DFT results

At the ωB97X-D3(BJ) level, the reactant complex (RC) of the protolysis Sn(CH<sub>3</sub>)<sub>3</sub>(OH)(g) + H<sub>2</sub>O(g) → Sn(CH<sub>3</sub>)<sub>2</sub>(OH)<sub>2</sub>(g) + CH<sub>4</sub>(g) (singlet) shows a r_Sn–C (bond cleaved in the reaction) of 2.12 angstrom, a Mayer bond order for the tin–carbon bond that undergoes cleavage in the reaction of 1.06, a r_H–O (bond cleaved in the reaction) of 0.98 angstrom, a Mayer bond order for the hydrogen–oxygen bond that undergoes cleavage in the reaction of 0.96, a Sn–O separation for the bond created by the reaction of 3.37 angstrom and a MBO of the Sn–O bond that forms in the reaction of 0.06.